Calculated properties

Within r²SCAN, W3Fe3N in Fd-3m, #227 is found to have an electrons per atom (filled shells, W 5d) of 4.9, a band centre from the Fermi level (filled shells, W 5d) of -3.18 eV, an electrons per atom (filled shells, Fe 3d) of 6.7, a band centre from the Fermi level (filled shells, Fe 3d) of -2.88 eV, an electrons per atom (filled shells, N 2p) of 4.1 and a band centre from the Fermi level (filled shells, N 2p) of -7.24 eV.
Within r²SCAN, La2AuAl7 in P-4m2, #115 is found to have an electrons per atom (filled shells, Al 3p) of 2.2 and a band centre from the Fermi level (filled shells, Al 3p) of -3.43 eV.
Within r²SCAN, Ba2Sr3In2 in C2/m, #12 is found to have an elastic constant (C44) of 16.9 GPa, an elastic constant (C55) of 7.2 GPa, an elastic constant (C66) of 11.3 GPa, an elastic constant (C15) of -2.6 GPa, an elastic constant (C25) of -0.9 GPa and an elastic constant (C35) of 3.9 GPa.
Within r²SCAN, Li2MgTi9O20 in Pm, #6 is found to have a volume of 11.2 Å³ per atom.
C12H10O2PbS2 in P21/c was studied in r²SCAN+rVV10, where its field gradient Vzz (S) equals 16.5 ×10²¹ V/m², its field gradient's asymmetry (S) equals 0.18, its quadrupole coupling size (S) equals 27.7 MHz and its highest NQR line (S) equals 13.9 MHz.
Within r²SCAN, CaPdAlGe2 in I-4m2, #119 is found to have a field gradient Vzz (Ge) of 6.36 ×10²¹ V/m², a field gradient's asymmetry (Ge) of 0.11, a quadrupole coupling size (Ge) of 30.1 MHz and a highest NQR line (Ge) of 5.02 MHz.
C14H14CuN2O6 in P-1, #2 was studied in r²SCAN+rVV10, where its field gradient Vzz (Cu) equals -15.1 ×10²¹ V/m², its field gradient's asymmetry (Cu) equals 0.14, its quadrupole coupling size (Cu) equals 80.5 MHz and its highest NQR line (Cu) equals 40.4 MHz.
PdPt in Pmmn was studied in r²SCAN, where its mean Bader basin volume (Pd) equals 14.3 Å³ and its mean Bader basin volume (Pt) equals 16.0 Å³.
Within r²SCAN, LaFe2Al2B in P4/mmm, #123 is found to have a mean Bader charge (La) of 1.31 e, a mean Bader charge (Fe) of -0.90 e, a mean Bader charge (Al) of 0.64 e and a mean Bader charge (B) of -0.78 e.
Within r²SCAN, La2RhIrAs2O2 in P-4m2, #115 is found to have a nearest neighbours (La–O) of 2.38 Å, a nearest neighbours (Ir–As) of 2.46 Å and a nearest neighbours (Rh–As) of 2.46 Å.
Within r²SCAN, Y2NbCo2 in Immm, #71 is found to have a net magnetic moment of 0.00 μB per atom.
BaLaF5 in C2/c, #15 was studied in r²SCAN, where its bulk modulus equals 65 GPa.
TlCuInF6 in Imma, #74 was studied in r²SCAN+U, where its field gradient Vzz (In) equals -5.57 ×10²¹ V/m², its field gradient's asymmetry (In) equals 0.68, its quadrupole coupling size (In) equals 104 MHz and its highest NQR line (In) equals 16.7 MHz.
Within r²SCAN+rVV10, K2Ba2O3 in C2/m, #12 is found to have an electron density of states mass of 0.58 m_e, an effective density of conduction states at 300 K of 1.1e+19 per cm³, a distance to the next conduction band of 2.45 eV, a hole mass of 3.1 m_e, a hole density of states mass of 8.4 m_e and an effective density of valence states at 300 K of 6.1e+20 per cm³.
Rb2CaSn2Se4 in C2/m, #12 was studied in r²SCAN+rVV10, where its formation energy equals -1.23 eV per atom.
MoCr5 in Cmmm, #65 was studied in r²SCAN, where its volume equals 13.3 Å³ per atom.